DFT (PBE) predicts that rhombohedral SnGe3S6Se2 in R-3m has a ΔH_mix relative to Sn2S3Se (R-3m) and Ge2S3Se (R-3m) of 5.952 meV atom⁻¹.